Simulation summary

With HSE06, we obtain for the Cu_Al defect in α-Al2O3 (net spin 1 μB at charge -1 and 0 μB at charge -2) a generalized coordinate change ΔQ, charge states -1/-2 of 3.78 amu^½ Å and a maximum atomic displacement between charge states -1 and -2 of 0.43 Å.
With r2SCAN, we obtain for Mg on Si's site next to interstitial K in α-quartz SiO2 in P3221 (in its lowest form at each charge) (remark: the supercell may bias an open shell's anisotropy; depends on the cell's size; not checked against measurements) a slope of the defect formation energy versus biaxial strain in the (001) plane (tensile positive) for charge state 0 of -238 meV/%, a strain derivative of the defect formation energy for uniaxial stress along [100] (tensile strain positive), charge state 0, minimum over defect orientations of -171 meV/% and a maximum ∂E_form/∂ε over orientations, uniaxial tension along [100] with lateral relaxation, charge state 0 of -30 meV/%.
With r2SCAN, we obtain for vacancy-mediated migration of La in cubic TiN in Fm-3m (on Ti's site, paired with a vacancy of Ti) (remark: not checked against measurements) a solute–vacancy binding enthalpy at 0 K (positive when the pair is bound) of 0.26 eV.
With r2SCAN, we obtain for an In atom (bonded to 6 O; 3.81 Å from the defect) at an O vacancy holding one H (charge +1; as H on metal; the missing O was bonded to 2 In and 2 Zn; nearest metals Zn at 1.9 Å, In at 2.2 Å, In at 2.3 Å, Zn at 2.7 Å and In at 3.8 Å) in amorphous indium zinc oxide with an atomic In:Zn ratio of 5:1 (remark: not checked against measurements; a learned potential made the glass; without the cell's charged background, about 0.2 eV higher per unit of positive charge; with the core hole its sign may differ) an In 1s binding energy shift in the initial-state approximation, relative to the In mean in the pristine film of 0.04 eV and an initial-state In 1s core-level binding energy shift relative to the same atom in the defect-free structure of 0.04 eV.
Calculations on the Si–O bond-breaking reaction of Si(OH)3-OGa(OH)2(H2O) (a molecular model of gallium silicate) with HF and H3O⁺ acting together in water (3 further explicit waters, etchant at 1 mol/L, its parts already together, associative path) with ωB97M-V/SMD//B3LYP-D4 (remark: this method missed its lab check; includes the metal's uptake of water; the metal may hold too few waters; forms with a further bridge, which can be much lower, were left out) yield an E_el(INT3, adduct) − E_el(separated reactants) of -108.8 kJ mol⁻¹, a ΔE_el(TS4, H transfer) vs. separated reactants of -89.9 kJ mol⁻¹, an electronic energy of the adduct formed as the fourth intermediate, taking the reactants at infinite separation as zero of -141.6 kJ mol⁻¹ and a TS5 electronic energy for the Si–O scission step referenced to the reactants at infinite separation of -108.2 kJ mol⁻¹.
Calculations on vacancy-mediated migration of Zn in cubic RuTi in Pm-3m (on Ti's site, paired with a vacancy of Ti) with RPBE on r2SCAN geometries (remark: not checked against measurements; an upper bound; activation energies built on it missed their lab check) yield an activation energy for migration in three dimensions of 2.47 eV and a highest saddle-point energy for solute jumps, relative to the most stable solute–vacancy pair of 1.83 eV.
With r2SCAN on r2SCAN+rVV10 geometries, we obtain for a C atom (bonded to 3 H and O; one of 4 alike) of intact adsorbed Ti(OMe)4 on clean Rh(111) (coverage 1.01 per nm²) a ground-state Bader charge of C of 0.46 e, a q_Bader(C) with the core hole (hole charge included) of -0.60 e, an increase in the adsorbate's Bader electron population with the core hole (an overestimate of the charge transfer) of 0.52 and a range of initial-state C 1s core-level shifts among like atoms (max − min) of 0.27 eV.
With HSE06, we obtain for an O vacancy in the interfacial region between an amorphous Al2O3 film and the ZnO(11-20) substrate (0.5 Å into the ZnO from interface 1, total charge +2, reaction: H in the O vacancy + H on a nearby anion → the vacancy + H2) (remark: one path at one site in one model; the reactants have a lower arrangement; not checked against measurements) an activation barrier in the forward direction of 0.96 eV and an energy of reaction (final minus initial state) of 0.85 eV.